Task: estimate the HSE06 result for a BaBi<sub>2</sub>O<sub>6</sub>(10-10) slab (P-31m, No. 162) (terminated by a half layer of BaO<sub>2</sub> over Bi, from the bulk band edges).
Answer: ionization energy 7.48 eV

Q: What does r2SCAN give for a self-trapped hole in AuGeAs (C2) (remark: no self-trapped carrier was found)?
A: The polaron self-trapping energy is 0.00 eV.

Q: What does r2SCAN with HSE06 band edges give for an Al dopant on a Hf site (Al<sub>Hf</sub>) in Hf<sub>2</sub>ON<sub>2</sub> (P1, No. 1) (1a position (0.3, 0.04, 0.75), optimal growth conditions for forming this defect) (remark: further charges may be stable)?
A: The defect formation energy ΔH<sub>D</sub>,q (q = 0, E<sub>F</sub> = E<sub>V</sub>) is 3.40 eV and the defect formation energy ΔH<sub>D</sub>,q (q = -1, E<sub>F</sub> = E<sub>V</sub>) is 3.83 eV.

Task: estimate the r2SCAN+rVV10 with HSE06 band edges result for interstitial H in Cd4Te3Se (Pmm2) (in the growth that favours it most).
Answer: formation energy with the Fermi level at midgap 1.61 eV

Q: What does r2SCAN with HSE06 band edges give for an Al dopant on a Ge site (Al<sub>Ge</sub>) in TiGeO<sub>4</sub> (Cmmm, No. 65) (remark: further charges may be stable)?
A: The ZPL (e⁻ capture at q = 0) is 2.59 eV, the Franck-Condon shift d<sub>FC</sub> for capture of an electron by a center of charge 0 is 1.04 eV, the ⟨ħω⟩ (e⁻ capture, initial q = 0) is 61 meV, the lower bound on the Huang–Rhys factor S for electron capture in charge state 0 is 16.9, the classical barrier height E<sub>b</sub> for radiationless electron capture at defect charge 0 is 0.58 eV and the luminescence peak if a centre of charge 0 captures an electron radiatively is 1.55 eV.

Q: What does r2SCAN give for a neutral Mn vacancy (V<sub>Mn</sub>) in orthorhombic dimanganese boride (at (0.12, 0.29, 0.12), Wyckoff 16f, μ_Mn at the Mn-rich limit)?
A: The formation energy of the unrelaxed defect is 2.82 eV and the ΔM<sub>net</sub> is 5.8 μ_B.

Q: What does HSE06 give for a CdCl2-type nickel iodide(0001) slab (R-3m, No. 166) (terminated by I over Ni, from the bulk band edges)?
A: The E<sub>vac</sub> − E<sub>CBM</sub> is 3.99 eV.

Q: What does r2SCAN with HSE06 band edges give for a Co vacancy (V<sub>Co</sub>) in CaCo<sub>2</sub>O<sub>4</sub> (Pnma, No. 62) (4c lattice site at (0.06, 0.25, 0.39) in reduced coordinates) (remark: further charges may be stable)?
A: The unpaired-spin count for q = 0 is 3, the unpaired-spin count for q = -1 is 2, the unpaired-spin count for q = -2 is 1 and the unpaired-spin count for q = -3 is 0.00.

Task: estimate the r2SCAN+rVV10 result for lithium hydroxide (P4/nmm, No. 129).
Answer: exfoliation energy 20.1 meV/Å^2, per-atom exfoliation energy 41 meV atom⁻¹, monolayer IP 5.44 eV, electron affinity of an isolated layer 0.75 eV and geometric thickness of one layer (without vdW radii) 3.59 angstrom

Q: What does HSE06 give for a C<sub>7</sub>H<sub>7</sub>NO<sub>5</sub>U(0 1 -1) slab (P-1, No. 2) (terminated by H (out of CH) over H, C, a half layer of C, H, C, O, C (out of CH) and HN, from the bulk band edges)?
A: The E<sub>vac</sub> − E<sub>CBM</sub> is 2.93 eV.

Task: estimate the r2SCAN with HSE06 band edges result for a Hf vacancy (V<sub>Hf</sub>) in BaHfN<sub>2</sub> (P4/nmm, No. 129) (remark: further charges may be stable).
Answer: charge-state transition level (-3/-4) referenced to the VBM 1.66 eV and charge-state transition level (-3/-4) under the CBM 0.63 eV

Task: estimate the r2SCAN result for a La<sub>2</sub>Co<sub>2</sub>Ga<sub>2</sub>C(0 0 1) slab (C2/m, No. 12) (terminated by La over Ga).
Answer: surface relaxation Δz of the outer La atoms (relative to the slab center, outward positive) -0.06 angstrom